Computed values

* GaC4N2H4Cl3 in C2/c, #15: r2SCAN+rVV10 and r2SCAN dimensionless Fröhlich coupling strength for electrons 5.85, average ħω_LO 27 meV
* CdI2-type cobalt dioxide, temperature: 600 K: r2SCAN+U+rVV10 cutoff frequency for 50% of the phonon heat transport in 100 nm grains 188 cm⁻¹, cutoff frequency for 90% of the phonon heat transport in 100 nm grains 452 cm⁻¹
* SrCl2·6H2O in P321, #150, holes: HSE06+SOC thermopower at 900 K for a doping level of 1e+18 cm⁻³ 792 μV/K, thermopower at 900 K for a doping level of 1e+19 cm⁻³ 594 μV/K, thermopower at 900 K for a doping level of 1e+20 cm⁻³ 396 μV/K, thermopower at 900 K for a doping level of 1e+21 cm⁻³ 196 μV/K
* Rb2MnH5 in P4/mmm, #123: r2SCAN meta-GGA 298 K rms displacement ⟨u_c²⟩^(1/2) of rubidium atoms 0.135 Å, u_rms of Rb perpendicular to c at 298 K 0.180 Å, 298 K rms displacement ⟨u_c²⟩^(1/2) of manganese atoms 0.116 Å, u_rms of Mn perpendicular to c at 298 K 0.123 Å, 298 K rms displacement ⟨u_c²⟩^(1/2) of hydrogen atoms 0.191 Å, u_rms of H perpendicular to c at 298 K 0.191 Å